FrBiMnCl6 (P312) by r2SCAN+U+rVV10 -> in-plane (ab) electron effective mass 1.2 mₑ, electron effective mass along [001] 3.3 mₑ
BaSr2WN4 (Pbca) by r2SCAN meta-GGA -> effective electron mass in the a direction 0.90 mₑ, electron effective mass along [001] 1.4 mₑ, electron effective mass along [010] 5.1 mₑ
Cd3AsI2Br (Pm) by r2SCAN+rVV10 -> electron effective mass along [010] 0.15 mₑ, electron m* at 15° relative to the a–b plane normal 0.19 mₑ, effective mass of electrons at an angle of 15° to the crystallographic a axis 0.23 mₑ
Rb2PuSe3 (C2/m) by r2SCAN+rVV10 -> effective electron mass in the a direction 5.1 mₑ, electron effective mass along [010] 14 mₑ
AuScAs2O7 (C2) by r2SCAN meta-GGA -> electron m* at 6° relative to [101] 0.41 mₑ, effective mass mn* for electrons 22° away from the c axis 0.60 mₑ, electron effective mass along [010] 0.70 mₑ
Ba3GeO5 (I4/mcm) by r2SCAN meta-GGA -> in-plane (ab) electron effective mass 0.50 mₑ, electron effective mass along [001] 0.42 mₑ
RbPrW2O8 (C2/c) by r2SCAN meta-GGA -> electron m* at 5° relative to [10−1] 3.2 mₑ, electron m* at 20° relative to [101] 3.6 mₑ, electron effective mass along [010] 9.2 mₑ
SrLaCuTeSe2 (Cmcm) by r2SCAN+rVV10 -> effective electron mass in the a direction 0.40 mₑ, electron effective mass along [001] 1.0 mₑ, electron effective mass along [010] 1.5 mₑ
Na(BF4)2 (C2/m) by r2SCAN+rVV10 -> effective mass mn* for electrons 6° away from the c axis 26 mₑ
TlZnRuCl6 (P312) by r2SCAN+rVV10 -> in-plane (ab) electron effective mass 7.5 mₑ
Cs6CdF8 (R-3) by r2SCAN meta-GGA -> in-plane (ab) electron effective mass 0.51 mₑ, electron effective mass along [001] 0.57 mₑ
ordered CdTe0.2Se0.8 (P3m1) by r2SCAN+rVV10 -> in-plane (ab) electron effective mass 0.11 mₑ, electron effective mass along [001] 0.10 mₑ
NaBaUCl6 (P-31c) by r2SCAN+U -> in-plane (ab) electron effective mass 12 mₑ, electron effective mass along [001] 4.0 mₑ
CaLuIO6 (P-31c) by r2SCAN meta-GGA -> in-plane (ab) electron effective mass 0.65 mₑ, electron effective mass along [001] 0.90 mₑ
GdDyO2(OH)2 (Pm) by r2SCAN meta-GGA -> electron effective mass along [010] 0.49 mₑ, effective electron mass in the a direction 0.63 mₑ, conduction-band effective mass normal to the (001) plane 0.71 mₑ
VH2Cl6 (C2) by r2SCAN+U+rVV10 -> electron effective mass along [001] 5.0 mₑ
K2Li2P2O7 (C2/c) by r2SCAN meta-GGA -> electron m* at 2° relative to [101] 0.55 mₑ, electron m* at 17° relative to [10−1] 0.58 mₑ, electron effective mass along [010] 0.60 mₑ
BaCu2Se2 (Pnma) by r2SCAN meta-GGA -> electron effective mass along [010] 0.18 mₑ, electron effective mass along [001] 0.25 mₑ, effective electron mass in the a direction 0.83 mₑ
C6H4Cl8N2P4 (P21/c) by r2SCAN+rVV10 -> electron effective mass along [010] 1.4 mₑ, effective mass of electrons at an angle of 3° to the crystallographic a axis 1.4 mₑ, electron m* at 3° relative to the a–b plane normal 3.8 mₑ
TbYCr2O8 (F222) by r2SCAN+U -> effective electron mass in the a direction 2.3 mₑ, electron effective mass along [010] 7.0 mₑ, electron effective mass along [001] 7.2 mₑ
BiRuO5 (P1) by r2SCAN+rVV10 -> electron mass in a direction 37° away from the perpendicular to the b–c plane 1.0 mₑ, effective mass of electrons at an angle of 31° to the crystallographic a axis 5.6 mₑ
BaAg2GaF8 (P-1) by r2SCAN meta-GGA -> electron m* at 12° relative to the a–b plane normal 13 mₑ, electron m* at 20° relative to [110] 24 mₑ
SrPrCuSe2S (Cmcm) by r2SCAN meta-GGA -> effective electron mass in the a direction 0.35 mₑ, electron effective mass along [010] 0.87 mₑ, electron effective mass along [001] 0.97 mₑ
C6H5N3O4 (P-1) by r2SCAN+rVV10 -> electron m* at 25° relative to [1−11] 9.1 mₑ, electron m* at 14° relative to [10−1] 15 mₑ, me* at 8° from b 21 mₑ